orthorhombic GeF2 [P212121, orthorhombic] by r2SCAN+rVV10 -> occupation n_4s per Ge atom 1.7, germanium 4s band centre (filled states only, valence band top at zero) -3.82 eV, occupation n_4p per Ge atom 1.0, germanium 4p band centre (filled states only, valence band top at zero) -3.48 eV, occupation n_2p per F atom 5.6, fluorine 2p band centre (filled states only, valence band top at zero) -4.19 eV
cubic MgAg2In [Fm-3m, cubic] by r2SCAN -> unscreened intraband plasma energy 7.72 eV, position of the lowest plasmon resonance 9.68 eV, localised surface plasmon Q factor (−ε1/ε2) for 633 nm light 0.11, percentage of solar radiation absorbed by an opaque slab 29 %, daylight transmission at 10 nm thickness 13 %, avg. Im ε_inter for λ from 800 to 2500 nm 7.0
hexagonal Mg6AgSn [P-6m2, hexagonal] by r2SCAN -> Vzz(Ag) -0.60 ×10²¹ V/m², asymmetry parameter of the electric field gradient at Ag 0.00, Vzz(Sn) 2.80 ×10²¹ V/m², asymmetry parameter of the electric field gradient at Sn 0.00
trigonal Ti2Mn4Al3 [P-3m1, trigonal] by r2SCAN -> net spin moment 0.00 μ_B/atom
CaSiAs2 [I-42d] by r2SCAN -> occupation n_3p per Si atom 2.5, occupation n_4s per As atom 1.6, arsenic 4s band centre (filled states only, valence band top at zero) -10.95 eV, occupation n_4p per As atom 4.1, arsenic 4p band centre (filled states only, valence band top at zero) -2.84 eV
tetragonal Ba2NpSbS6 [P4/mmm, tetragonal] by r2SCAN+rVV10 -> electronic density of states N(EF) with SO coupling 0.33 per eV per atom
SrPdP [P213] by r2SCAN -> ΔHf -1.10 eV/atom
tetragonal Ti2Co5ZnB2 [P4/mbm, tetragonal] by r2SCAN -> net spin moment 0.00 μ_B/atom
monoclinic Rb3MnS3 [P21/c, monoclinic] by r2SCAN+rVV10 -> theoretical smallest direct band-gap energy Eg,dir 0.56 eV
KZnTiSe3 [P21/m] by HSE06 -> theoretical smallest direct band-gap energy Eg,dir 1.34 eV
cubic Sc3MgS [Pm-3m, cubic] by r2SCAN -> ε′(633 nm) 1.7, imaginary part of the dielectric constant at a wavelength of 633 nm 18
K3LuSi3O9 [Pmn21] by HSE06 -> theoretical E_gap 5.52 eV